Formula; Space group; Functional; n-type doping limit (E_CBM − EF) [eV]
Rb3BiSe3; R3m; the study of doping limits (r2SCAN+rVV10, against HSE06's band edges); 0.20